Calculated properties

Task: estimate the PBEsol result for Nb4InC3 in P6_3/mmc (ε_[0001] = -0.8%, uniaxial).
Answer: lattice constant a 3.146 Å, lattice constant c 24.55 Å, density 8.250 g/cm³, mean distance to the nearest neighbour 2.285 Å, shortest distance from C to its first shell of neighbours 2.149 Å and longest distance from C to its first shell of neighbours 2.243 Å

Q: What does PBEsol give for CrMnO4 in Cmmm (at 5 GPa)?
A: The lattice constant a is 6.163 Å, the lattice constant b is 6.167 Å, the lattice constant c is 2.838 Å, the density is 5.263 g/cm³, the mean distance to the nearest neighbour is 1.866 Å and the shortest distance from O to its first shell of neighbours is 1.866 Å.